Calculated properties

When a Zn atom (bonded to 5 O at 1.92 to 2.34 Å) in InGaZnO4 (amorphous) (defect-free, melt-quenched sample 1) is calculated with LAK on r2SCAN geometries (remark: such values missed their lab check; a learned potential made the glass), the QCC C_Q for Zn-67 is 18.6 MHz.